Computed values

crystal & space group & system & theory & QTAIM charge of the Pt atom with the defect in the +1 charge state [e] & QTAIM charge of the Pt atom with the defect in the 0 charge state [e] & QTAIM charge of the Pt atom with the defect in the -1 charge state [e] & QTAIM charge of the Pt atom with the defect in the -2 charge state [e] \\
\hline
Mg3CdTe4 & P-43m & interstitial Pt, an ordered alloy & r2SCAN+rVV10 & -0.83 & -1.03 & -1.35 & -1.98 \\